We ran r2SCAN on Ga migration by the interstitial mechanism in Si2N2O (Cmc21) (path: the lowest for long-range travel along one line, charge +1) (remark: not checked against measurements) and found that its migration barrier is 0.58 eV, its migration volume (positive if pressure raises the barrier) is 1.7 Å^3, its strain derivative of the migration barrier for biaxial strain in the (001) plane (tensile positive) is -34 meV/% and its dE_m/dε (uniaxial stress ∥ [100], tensile ε > 0) is 16 meV/%. When the reaction Ru(CH2CHCHCH2)(PhEt)* → Ru(CH2CHCHCH)(PhEt)* + H* on Ru(0001) precovered with 7.5 H per nm² (1.59 nm² cell, PhEt: ethylbenzene) is calculated with RPBE//rev-vdW-DF2 (remark: the barrier may be far too high, as the path may not begin at the reactant's lowest pose), the transition-state energy relative to the adsorbed reactant is 1.06 eV, the transition-state level on the energy profile, with the gas-phase reactant as zero is 0.82 eV and the coverage-induced shift of the transition-state energy from its clean-surface value, both relative to the gas phase is 0.38 eV.